Computed values

[r2SCAN+rVV10] α-cristobalite SiO2(101) with 4.9 single silanols per nm², etch step (*O)2ZrF2 + HF(g) + H2O(g) → (*O)ZrF3···*OH + H2O(g) (HF adding across the Zr-O back bond, with H2O as the proton's relay; once the site has reacted with 1 HF; Zr in place of the reacting Si atom; the site also has a dative bond to *OH), 1.63 nm² cell: Zr–F distance of the newly created bond at the product geometry = 1.97 Å, O–H distance of the newly created bond at the product geometry = 0.98 Å